First-principles data

## freestanding (001)-oriented monoclinic ZrO$_2$ (P21/c) thin film with a thickness of 6 cation layers, 2×1 cell, bare, doped with 1 Zn for Zr and 1 O vacancy per 54 Å² cell, dopants in the second cation layer
one-shot HSE06 on r²SCAN+rVV10 orbitals and geometries results
remark: not checked against measurements; the k-mesh can miss a band edge
ionisation energy (face near the dopants): 8.76 eV
ionisation energy (far face): 8.87 eV
electron affinity (face near the dopants): 3.23 eV
electron affinity (far face): 3.34 eV
theoretical band gap (counting any surface states): 5.53 eV

## a free-standing (110) film of 10 cation layers cut from rock salt (Fm-3m) AlN, 2×2 cell, with 2 H2O taken up on each face per 46 Å² cell
one-shot HSE06 on r²SCAN+rVV10 orbitals and geometries results
remark: not checked against measurements; sensitive to the arrangement of H; the k-mesh can miss a band edge
ionisation energy (mean of both faces): 4.48 eV
electron affinity (mean of both faces): 1.12 eV
theoretical band gap (counting any surface states): 3.36 eV